1. manganese nickel nitride (MnNi₃N) [P4/mmm, no. 123]: r2SCAN density 7.68 g/cc, ΔE vs. competing phases 105 meV atom⁻¹, cohesive energy (E_coh) 4.53 eV atom⁻¹, D(EF) 0.64 per eV per atom
2. HfBi₂O₄Se [P4/nbm, no. 125]: r2SCAN+rVV10 density 9.96 g/cc, cohesive energy (E_coh) 5.32 eV atom⁻¹